First-principles data

Ge (space group Fd-3m), Pd on Ge's site at the 30° Shockley partial, Burgers vector 1/6⟨112⟩, line along ⟨110⟩, glide plane (111), core structure: glide set, with its core atoms paired along the line, one defect per 16.1 Å of line by HSE06 on r2SCAN geometries (remark: the same calculation in r2SCAN missed its lab check in Si; an electronic state is unsure) -> binding energy to the dislocation (positive = attractive) for a mid-gap Fermi level, charge state -1 at the core and 0 in the bulk 1.22 eV, binding energy to the dislocation in charge state 0 (positive = attractive) 1.15 eV, binding energy to the dislocation in charge state -1 (positive = attractive) 1.27 eV